DFT results

formula & symmetry & case & theory & remark & surface formation energy [J/m^2] & observed \\
\hline
YIn2Pb & P4/mmm & (001) surface & r2SCAN meta-GGA & - & 0.7 & - \\
ordered AgCd$_{0.5}$Zn$_{0.5}$ & #123 & (103)-oriented surface & r2SCAN meta-GGA & - & 0.9 & - \\
RbCo$_2$Al$_9$ & #191 & (20$\bar{2}$1)-oriented surface, no spin & r2SCAN meta-GGA & - & 1.3 & - \\
FeCo14Ge & P4/mmm & (201) surface & r2SCAN meta-GGA & - & 2.3 & - \\
Lu$_2$NiIn$_2$Sn$_4$ & #65 & (010)-oriented surface, no spin & GGA-PBEsol & - & 0.9 & - \\
Ca2ScPt7As3 & I-4m2 & (116) surface & r²SCAN+rVV10 & - & 1.4 & - \\
Cu$_2$Ta$_4$O$_{11}$ & #15 & (111)-oriented surface & r2SCAN meta-GGA & - & 1.2 & - \\
Ga & #64 & (001)-oriented surface & r²SCAN+rVV10 & - & 0.9 & Ga (Cmce): mean surface energy = 0.767 J/m² (283 to 293 K) \\
Cu$_2$FeO$_4$ & #74 & (110)-oriented surface & r²SCAN+U+rVV10 & - & 1.2 & - \\
MgNbN2 & P63/mmc & (10-13) surface & r2SCAN meta-GGA & - & 2.2 & - \\
orthorhombic CaZrO3 & Pnma & (101) surface & r2SCAN meta-GGA & - & 1.4 & - \\
Mg15NiS16 & Im-3m & (211) surface & r2SCAN meta-GGA & - & 1.2 & - \\
Zr$_3$ZnN & #63 & (001)-oriented surface & r2SCAN meta-GGA & - & 2.0 & - \\
CsPt$_4$Ge$_4$ & #87 & (130)-oriented surface & r2SCAN meta-GGA & - & 0.7 & - \\
Pd$_6$CuZn$_2$ & #136 & (110)-oriented surface & r2SCAN meta-GGA & - & 1.7 & - \\
Cu$_2$MoBr$_6$ & #12 & (010)-oriented surface & r²SCAN+rVV10 & - & 0.3 & - \\
Ba$_4$SiAs$_4$ & #218 & (210)-oriented surface & r²SCAN+rVV10 & may be polar & 0.7 & - \\
Pt$_2$Bi$_3$Sb & #4 & (20$\bar{1}$)-oriented surface & r²SCAN+rVV10 & - & 1.0 & - \\
Rb$_3$As & #194 & (21$\bar{3}$0)-oriented surface & r²SCAN+rVV10 & - & 0.3 & - \\
8H-SiC & - & (21$\bar{3}$0)-oriented surface & r²SCAN+rVV10 & - & 3.6 & SiC (phase not stated): mean surface energy = 2.8 J/m² (ceramic) \\
K$_2$ZnBr$_4$ & #11 & (012)-oriented surface & r²SCAN+rVV10 & - & 0.2 & - \\
Na$_3$B$_5$O$_8$S & #14 & (110)-oriented surface & r2SCAN meta-GGA & - & 0.6 & - \\
ordered BeSn$_{0.5}$Ge$_{0.5}$P$_2$ & #82 & (102)-oriented surface & r2SCAN meta-GGA & - & 1.1 & - \\
SrP$_2$O$_6$ & #14 & (012)-oriented surface & r2SCAN meta-GGA & perhaps lowered by a distortion & 0.6 & - \\